| Compound | Space group | Case | Theory | Calculated bandgap [eV] | experiment |
|---|---|---|---|---|---|
| In2C3N6 | C2/m | ε_[100] = +3%, uniaxial | B3LYP | 2.50 | - |
| Mg2Pb3S3Se2 | R-3m | +2% biaxial strain in the (10-10) plane, other dimensions held | HSE06 | 1.07 | - |
| Ni2PtAg3Bi6 | R-3 | biaxial ε∥ = +0.5%, (0001) plane | OFR2 | 0.00 | - |
| Mg5NiO6 | C2/m | - | HISS | 6.47 | - |
| MgAu2SiSe4 | I-42m | - | vdW-DF-cx | 0.00 | - |
| Sr2SbSnAs | P21/m | - | HSE06 | 0.68 | - |
| RhAsS | P213 | - | HSE06 | 1.96 | RhAsS (phase not stated): band gap = 1.2 eV |
| Cd3MgSe2Te2 | P3m1 | - | r²SCAN | 0.99 | - |
| Ti2Ni2GeSi | R3m | - | LDA | 0.71 | - |
| Sc2InGaN4 | Amm2 | - | r2SCAN+D3(BJ) | 1.92 | - |
| La2Ru4ZnSn3 | P-4m2 | - | HSE06 | 0.00 | - |
| BaSrTiTe4 | P21/m | - | r²SCAN | 1.42 | - |